DFT results

According to rev-vdW-DF2, CsKCd2SPo2 (Cm, #8) (+1.2% biaxial strain in the (001) plane) has a calculated energy band gap of 0.93 eV.
At the DFT-PBEsol level, sodium disulfide (NaS) (C2/m, #12) shows a calculated energy band gap of 1.26 eV.
At the RS-DDH level, ordered Mg0.5Hg0.5Se (P-4m2, #115) (+1.2% biaxial strain in the (001) plane) shows a calculated energy band gap of 1.36 eV.
According to r²SCAN+SOC, FrKF2 (R-3m, #166) (-2.4% biaxial strain in the (0001) plane) has a calculated energy band gap of 5.79 eV.
According to DFT-HSE06, Hg5Zn2Te7 (I-4m2) has a calculated energy band gap of 0.44 eV.
At the DFT-HSE06 level, SrCa2SSe2 (Immm, #71) (-3.6% biaxial strain in the (001) plane, other dimensions held) shows a calculated energy band gap of 2.72 eV.
At the DFT-PBEsol level, ordered Cd0.25Zn0.75WSe4 (P2, #3) shows a calculated energy band gap of 0.00 eV.
Experiment gives Ca (fcc, Fm-3m) a band gap of 0 eV (a metal, no gap). According to mBEEF, hcp Ca (P63/mmc) has a calculated energy band gap of 0.00 eV.
According to r²SCAN+SOC, ordered Pd3In1.5Ga0.5Mg (Cmmm, #65) has a calculated energy band gap of 0.00 eV.
According to GFN1-xTB (tight binding), ordered Ge0.25Si0.75 (P-4m2, #115) (+1.5% shear strain between [100] and [001]) (remark: doubtful: the gap is so narrow that the bands may be crossed or inverted) has a calculated energy band gap of 0.13 eV.
At the LDA (VWN) level, MgHg2Cl6 (C2/m, #12) shows a calculated energy band gap of 2.06 eV.
At the DD-r²SCANH level, orthorhombic bismuth metasilicate (Cmc2_1, #36) (-1% uniaxial strain along [100]) shows a calculated energy band gap of 4.75 eV.
According to GLLB-SC, Li2GeSe2Te (Imm2, #44) has a calculated energy band gap of 1.99 eV.
Measurements on BaO (rocksalt, Fm-3m) find a band gap of 4.0 eV. At the DD-r²SCANH level, NiAs-type BaO (P63/mmc) shows a calculated energy band gap of 4.54 eV.
At the B3LYP+SOC level, SrHOI (P6_3mc, #186) shows a calculated energy band gap of 4.64 eV.
According to DFT (LDA), MgZn2S2Te (Imm2, #44) has a calculated energy band gap of 0.94 eV.